Simulation summary

At the DFT-r2SCAN level, ordered Ba$_2$Sn$_{0.5}$Ge$_{0.5}$ (C2/c, #15) shows a magnetic moment of 0.11 μB/atom.
According to r2SCAN+U, CoSrAs$_2$O$_7$ (P2$_1$/c, #14) has a magnetic moment of 0.00 μB/atom.